Calculated properties

formula  symmetry  system  functional  remark  calculated bandgap [eV]  lab value
rocksalt MnS  -  on the lattice of MnSe  DFT (LDA)  -  0.00  -
SnAgNa  #194  on the lattice of NaCuSn  DFT-PBE  -  0.00  -
SnPbSTe  #12  -  revTPSS  doubtful: the gap is so narrow that the bands may be crossed or inverted  0.14  -
ordered Hf0.5Ti0.5O2  #173  on the lattice of GeTiO4  GLLB-SC  -  7.27  Hf0.5Ti0.5O2 (orthorhombic, Pbcn): optical gap = 3.42 eV (film, annealed, indirect allowed transition, XPS Hf:Ti 0.38:0.62, optical absorption)
Ru2PtNiAl4  P4/mmm  -  revPBE  -  0.00  -
Pb2ZrSnO6  R3m  -  DFT-PBEsol  -  2.94  -
TaNbSe5  Pmn21  -  DFT-PBE  -  0.67  -
ordered Ga0.5Al0.5As  #156  at 1 GPa  PBE+D4  -  0.82  -